Pt$_{8}$V in I4/mmm, tetragonal, (110)-oriented surface, film thickness 17.6 Å by HSEsol -> mean density of states in a window of roughly ±0.2 eV centred on E$_{F}$ 0.783 states/eV per atom
Zr2InAl in P4/mmm, neutral Zr vacancy, 32-atom cell, from the pure elements by DFT (r2SCAN) -> E$_{f}$ 1.93 eV